According to LDA, WTa3O8 (Cm) (at 6 GPa) has a volume per atom of 12.5 Å^3/atom.